DFT results

CrSnOsO6 (No. 102); r2SCAN+U; enthalpy of formation: -1.75 eV atom⁻¹
AgAsO2 (No. 5); r2SCAN; enthalpy of formation: -0.87 eV atom⁻¹
Sm6O8(O2) (No. 12); r2SCAN (remark: 4f moments left out); net magnetic moment μ: 0.00 μB/atom
LiOH (No. 129); HSE06; calculated smallest direct gap: 6.15 eV
Sc2OsSi (No. 225); PBE; enthalpy of formation: -0.49 eV atom⁻¹
boehmite (AlO(OH)) (No. 36); r2SCAN; density: 3.11 g/cc; E_coh per atom: 5.39 eV atom⁻¹ [measured: AlO(OH) (diaspore, Pnma): density = 3.4 g/cm³ (specific gravity)]
trirutile-type Li2GeF6; PBE; calculated smallest direct gap: 5.80 eV
Ba3As2 (P4/mbm); PBE; density: 5.14 g/cc; energy relative to competing phases: 112 meV atom⁻¹; E_coh per atom: 3.31 eV atom⁻¹; electronic density of states at the Fermi level N(E_F): 0.23 per eV per atom [measured: Ba3As2 (phase not stated): density = 4.1 g/cm³ (288 K)]
CeCo3Al6 (No. 51); r2SCAN; enthalpy of formation: -0.43 eV atom⁻¹
Ba2AcBiO6 (No. 87); r2SCAN; net magnetic moment μ: 0.00 μB/atom
Cs2BaPuO6 (No. 225); r2SCAN; ion-clamped dielectric constant (r²SCAN): 3.83
NaCo2OsO6 (No. 43); r2SCAN+U; largest site-resolved magnetic moment: 2.57 μB; μ_0M: 0.10 T; energy of the lowest non-ferromagnetic order relative to the ferromagnetic state: 2 meV per magnetic atom
TlBi2O6 (No. 136); r2SCAN; V/N: 14.6 Å^3/atom
Fe3SbO4(AsO4)2 (No. 1); r2SCAN+U; current spin polarization along the optimal direction: 0.0 %; largest altermagnetic band splitting: 0.00 eV; average altermagnetic (AM) splitting of opposite-spin bands: 0.000 eV
CsCdAuTe2 (No. 67); r2SCAN+rVV10; rigidity modulus: 8 GPa; Young's modulus: 20 GPa
Ag2SiF6 (No. 225); HSE06; calculated smallest direct gap: 4.95 eV; density: 4.94 g/cc; energy relative to competing phases: 27 meV atom⁻¹
Ba2MgP2 (No. 36); LAK; V/N: 31.2 Å^3/atom
NaMnO2 (No. 141); r2SCANh; net magnetic moment μ: 0.00 μB/atom
WAs2 (No. 12); r2SCAN; net magnetic moment μ: 0.00 μB/atom
Li2TiO3 (No. 44); GW (G0W0 from r2SCAN); calculated electronic band gap: 4.79 eV
Cu2BeO3 (No. 115); a test of r2SCAN's magnetic order (no splitting calculated); average altermagnetic splitting ⟨ΔE⟩ from HSE06: 0.000 eV
SrMn2Ge2 (No. 139); r2SCAN; V/N: 20.3 Å^3/atom
Sr2FeNpO6 (No. 14); r2SCAN+U; density: 6.79 g/cc; energy relative to competing phases: -9 meV atom⁻¹
Li4IrO5 (No. 87); r2SCAN; bulk modulus B_0: 82 GPa
FeRe3O12 (I213); r2SCAN+U; calculated smallest direct gap: 3.01 eV
Rb4TeBr2 (No. 139); r2SCAN; net magnetic moment μ: 0.00 μB/atom
CrVO4-type VPO4 (No. 63); HSE06; calculated electronic band gap: 3.18 eV
ScPtIn (No. 189); PBE; rigidity modulus: 33.1 GPa; Young's modulus: 90 GPa
Ba2Cd(BO3)2 (No. 12); HSE06; calculated smallest direct gap: 5.19 eV
SrCu2As2 (No. 139); r2SCAN; V/N: 18.9 Å^3/atom
NaOH (No. 99); r2SCAN+D3; enthalpy of formation: -1.40 eV atom⁻¹ [measured: NaOH (rhombic, Cmcm): formation enthalpy = -425 kJ/mol (298 K)]
K3YF6 (P21/c); PBE; net magnetic moment μ: 0.00 μB/atom